DFT results

Formula & System & Theory & Remark & Mean energy of the second-lowest majority-spin W d level in the conduction band (above the valence band edge) [eV] & Bottom of the second-lowest majority-spin W d level in the conduction band (above the valence band edge) [eV] & Top of the second-lowest majority-spin W d level in the conduction band (above the valence band edge) [eV] & Filling of the second-lowest majority-spin W d level in the conduction band [%] & Share on W of the second-lowest majority-spin W d level in the conduction band [%] \\
\hline
SnO$_2$ (P42/mnm) doped on the Sn site at an atomic ratio W/(W+Sn) of 6.25% (1.7×10²¹ cm⁻³) & periodic neutral impurities, r2SCAN lattice of the undoped host, spin-orbit coupling neglected & HSE06 on r2SCAN geometries & not checked against measurements; dopant states pin the Fermi level, so the carrier count is an estimate & 5.52 & 5.48 & 5.56 & 0.0 & 77 \\